## lead magnesium niobate (space group Cmmm), gap: HSE06, wavelength: 589, thickness: 500
HSE06 (with PBE's spin-orbit coupling added) results
calculated excess of the least direct gap over the band gap with spin-orbit coupling: 0.14 eV

## YRh6Si3P (space group P-6m2)
PBEsol with the coupling to phonons results
Sommerfeld coefficient γ: 9.06 mJ/(mol K²)

## TlWO2F3 (space group P21)
r2SCAN results
density: 6.86 g/cm³
cohesive energy: 5.09 eV/atom

## NaInGeTe4 (space group I-4)
r2SCAN+rVV10 results
energy above competing phases: 32 meV/atom

## CsLiTe (space group P63/mmc)
HSE06 results
calculated least direct gap: 2.74 eV
density: 3.93 g/cm³

## NaCu2VO4 (space group I-42m)
r2SCAN results
formation energy: -1.69 eV per atom

## rock-salt CsF (space group Fm-3m)
DD-RSH-CAM with spin-orbit coupling results
calculated excess of the least direct gap over the band gap by DD-RSH-CAM: 0.08 eV

## SnP2N4 (space group Cm)
r2SCAN+rVV10 results
volume: 12.4 Å³ per atom

## BaPdSb (space group P-6m2)
r2SCAN results
net magnetic moment: 0.00 μB per atom

## barium tantalum oxynitride (space group P31)
HSE06 results
calculated least direct gap: 2.72 eV
calculated band gap with spin-orbit coupling: 2.50 eV
experiment: BaTaO2N (perovskite, Pm-3m): optical gap 1.9 eV (powder, from absorption onset wavelength, diffuse reflectance)

## RuIr2Be (space group P4/mmm)
r2SCAN results
formation energy: -0.30 eV per atom

## alpha-quartz silica (space group P3221)
r2SCAN results
calculated band gap: 6.63 eV
experiment: band gap 9.0 eV (quartz, approximate)